| formula | symmetry | system | theory | result |
|---|---|---|---|---|
| MgSnO₃ | P2₁/m, no. 11 | uniaxial [010] strain of -2.4% | BEEF-vdW | lowest ω_opt(Γ) (< 0 if imaginary) 91.18 cm^-1 |
| Ge₂Si | P3̄m1, no. 164 | +1.5% biaxial (0001) strain at constant perpendicular cell length | DFT-PBEsol | calculated VBM–CBM gap 0.2 eV |
| RuCoPbO₆ | P312, no. 149 | under 8 GPa | LDA+U | net spin moment 0.1 μB per atom |
| BaCaSbH | P6̄m2, no. 187 | - | hybrid DFT (HSE06) | lattice parameter a 5.185 angstrom; c-axis length 4.906 angstrom; volumetric mass density 4.365 g cm⁻³; average distance from each atom to its closest neighbor 2.723 angstrom; average distance d_avg from Sb to the 3 nearest atoms 2.993 angstrom |